Calculated properties

crystal  space group  system  method  remark  result
Cu$_{2}$Al$_{3}$  P$\bar{3}$m1  interstitial O atom paired with an Al monovacancy (O$_{\mathrm{i}}$–V$_{\mathrm{Al}}$), Al vacancy at Wyckoff 1a  r2SCAN meta-GGA  not checked against measurements; a lower pair with a displaced host atom isn't counted; only metastable, as the same atoms are lower as a pair  defect formation energy relative to the lowest-energy O site at the Cu-rich limit where a native defect becomes spontaneous 1.26 eV; defect formation energy relative to the lowest-energy O site at the Al-rich limit where a native defect becomes spontaneous 1.89 eV; formation energy relative to the most stable O site, at the midpoint of the chemical potential range 1.50 eV
CuAl$_{2}$  I4/mcm  interstitial O atom paired with an Al monovacancy (O$_{\mathrm{i}}$–V$_{\mathrm{Al}}$)  r2SCAN meta-GGA  not checked against measurements  defect formation energy relative to the lowest-energy O site at the Cu-rich limit where a native defect becomes spontaneous 0.78 eV; defect formation energy relative to the lowest-energy O site at the Al-rich limit where a native defect becomes spontaneous 1.22 eV; formation energy relative to the most stable O site, at the midpoint of the chemical potential range 1.00 eV
Ni$_{2}$Al$_{3}$  P$\bar{3}$m1  interstitial O atom paired with an Al monovacancy (O$_{\mathrm{i}}$–V$_{\mathrm{Al}}$), V_Al at Wyckoff 2d  DFT (PBEsol)  not checked against measurements; a lower pair with a displaced host atom isn't counted; only metastable, as the same atoms are lower as a pair  defect formation energy relative to the lowest-energy O site at the Ni-rich limit where a native defect becomes spontaneous 2.34 eV; defect formation energy relative to the lowest-energy O site at the Al-rich limit where a native defect becomes spontaneous 3.60 eV; formation energy relative to the most stable O site, at the midpoint of the chemical potential range 2.83 eV
Al$_{3}$Ti  I4/mmm  interstitial O atom paired with an Al monovacancy (O$_{\mathrm{i}}$–V$_{\mathrm{Al}}$), vacancy on the 2b Al site, in a hole beside the vacant site, D022 structure  r2SCAN meta-GGA  not checked against measurements  defect formation energy relative to the lowest-energy O site at the Al-rich limit where a native defect becomes spontaneous 1.86 eV; defect formation energy relative to the lowest-energy O site at the Ti-rich limit where a native defect becomes spontaneous 0.68 eV; formation energy relative to the most stable O site, at the midpoint of the chemical potential range 1.01 eV